Calculated properties

* In2AgZn in P4mm: r²SCAN+SOC DOS near E_F (about ±0.2 eV) 0.354 states/eV per atom
* tetragonal VNO in I4₁md: DFT (PBEsol) cell volume per atom 10.7 A^3/atom
* Zr2Pt2GeSi in R3m: DFT (r2SCAN) conduction-band effective mass 1.13 m₀
* tetragonal Na₅BrI₄ in I4/mmm: DFT (PBEsol) calculated E_gap 3.57 eV
* tetragonal Zr₅Zn in P4/mmm: PET-MAD-S 1.6 (machine-learned potential) bulk modulus B_0 80 GPa
* tetragonal MoFe₂GaN in P4/mmm: SevenNet-l3i5 (machine-learned potential) elastic stiffness constant C44 54.13 GPa, ν_H 0.367, polycrystalline longitudinal elastic wave velocity v_l 6.489 km s⁻¹, polycrystalline transverse sound velocity 2.975 km s⁻¹, Debye temperature from elastic wave velocities 443.2 K
* monoclinic HfV₂PtS₈ in C2/m, lattice parameters set to HfSn₂PtS₈ values: hybrid DFT (HSE06) maximum atom-resolved spin moment 1.120 Bohr magnetons
* PdNi2AgSn2 in Cmmm: BEEF-vdW DOS near E_F (about ±0.2 eV) 0.545 states/eV per atom
* trigonal K₃H₂Br in P3̄m1: DFT (r2SCAN) (remark: doubtful) hole eff. mass (directional harmonic avg.) 4.628 m₀
* monoclinic Cu₄SnPbSe₆ in Cm: HSEsol+SOC cell volume per atom 23.1 A^3/atom
* tetragonal Ge₅C in I4̄m2: PET-OMAD-S (machine-learned potential) (remark: metallic, and in good metals electrons carry most of the heat; the lattice part leaves out scattering by electrons, so may be too high) average lattice thermal conductivity at 300 K 18.79 W m⁻¹ K⁻¹, 300 K lattice thermal conductivity (LTC) transverse to the c axis 20.87 W m⁻¹ K⁻¹, c-axis component of the lattice thermal conductivity tensor at 300 K 14.62 W m⁻¹ K⁻¹, average lattice thermal conductivity of the isotopically pure crystal at 300 K 20.62 W m⁻¹ K⁻¹
* monoclinic CoAlSi in P2₁/m: hybrid DFT (HSE06) (remark: doubtful: it includes the strain energy of another functional's geometry) formation energy -0.28 eV/atom
* orthorhombic AuInS₂ in Pmn2₁: PET-OMAD-S (machine-learned potential) (remark: without LO-TO splitting) highest Γ-point phonon frequency 331 cm^-1
* ilmenite-type lithium metaniobate in R3̄, (0001)-plane biaxial strain: -0.5%: DFT (PBEsol) energy relative to the unstrained structure 0.555 meV per atom, direction-averaged in-plane stress σ_ip (positive for tension) -1.620 GPa
* rhombohedral B₄PAsSb₂ in R3m, uniaxial strain ∥ [112̄0]: +0.5%: DSH calculated direct band gap 1.935 eV
* HgGaI4 in P-1: vdW-DF3-opt1 formation energy -0.70 eV/atom